First-principles data

r2SCAN meta-GGA gives TlMoO2(PO4) (#70) a separation between the self-trapped electron level and the bottom of the conduction band of 1.75 eV, a stabilization energy due to electron self-trapping of 0.77 eV and a Mo-site electron polaron level below the conduction band edge of 1.75 eV. r2SCAN meta-GGA gives BiMg2VO6 (#63) a separation between the self-trapped electron level and the bottom of the conduction band of 1.66 eV and a stabilization energy due to electron self-trapping of 0.67 eV.